According to r2SCAN meta-GGA, SnPbO3 (C2/m, No. 12) (at 6 GPa) has an enthalpy relative to the Fd-3m phase of -91.67 meV atom⁻¹.